DFT results

According to r2SCAN, B at the O position (B_O) in sapphire (Al2O3) has a m_loc(B), q = +4, PAW-sphere projection of 0.26 μB.